Formula	Case	Theory	Remark	Largest barrier from a minimum on the path itself [eV]
pristine cubic TaN(100), distorted	reaction MoO2(acac)2 → C10H13MoO6* + H* (by C-H scission, on the surface's metal atoms; MoO2(acac)2 = bis(acetylacetonato)dioxomolybdenum), surface cell area 1.54 nm²	rev-vdW-DF2//r2SCAN+rVV10	r2SCAN+rVV10 missed its lab check on barriers; crowded by its periodic images; its electronic state is in doubt; other bonds change too; the ideal slab's distortion is peculiar to this cell	0.66